DFT results

When YNbO4 (space group C2/m) is calculated with MACE-MPA-0 (machine-learned potential), the lowest zone-center optical phonon frequency (negative if imaginary) is -42.63 cm^-1.

We ran r2SCAN meta-GGA on ordered InP$_{0.2}$As$_{0.8}$ (space group I$\bar{4}$m2, #119) ((001)-plane biaxial strain: +1.2%) and found that its lowest zone-center optical phonon frequency (negative if imaginary) is 45.90 cm^-1.